Simulation summary

| formula | space group | case | method | remark | result |
|---|---|---|---|---|---|
| Ag₄CdGe₂S₇ | Cc | - | AM05 | doubtful: it includes the strain energy of another functional's geometry | formation energy per atom -0.24 eV per atom |
| Sn₃Se₄ | - | point defect Ga_Sn (site 1 of 2) in a sheet, substitution level 1/12 | r2SCAN | doubtful: the cells may differ in a second way, such as a distortion that only some of them made, so their differences needn't come from the stated change | a 3.965 Å; vertical height h between the lowest and highest atoms 11.06 Å; mean distance between the dopant and its 6 nearest neighbours 2.682 Å; relative variation of the area per atom -3.930 % |